Cu2BeSnS4 [I-4], bands: hse06, direction: fastest, kelvin: 300, field: 100, length: 50 | ensemble Monte Carlo (on r2SCAN's valleys corrected by HSE06) | MC-simulated electron mobility μ_n along the applied field 690 cm2/V·s
Ba3La4O9 [R3] | ensemble Monte Carlo (on r2SCAN's valleys corrected by HSE06) | MC-simulated electron mobility μ_n along the applied field 43 cm2/V·s | mean electron energy ⟨E⟩ (F = 20 kV/cm) 0.044 eV | average electron velocity over the first 50 nm at 20 kV/cm 0.08 10⁷ cm/s | electron v_d (20 kV/cm) 0.0834 10⁷ cm/s
SiAs₄Se₈ [No. 216], bands: hse06, direction: fastest, kelvin: 300, field: 100, length: 50, mass: 0.5 | ensemble Monte Carlo (on r2SCAN's valleys corrected by HSE06, with an input set by hand) (remark: with an input chosen by hand, with imaginary phonons left out) | MC-simulated electron mobility μ_n along the applied field 46 cm2/V·s
CuAu-I GaAlAs₂, bands: hse06, direction: fastest, kelvin: 300, field: 100, length: 50 | ensemble Monte Carlo (on r2SCAN's valleys corrected by HSE06) | MC-simulated electron mobility μ_n along the applied field 1600 cm2/V·s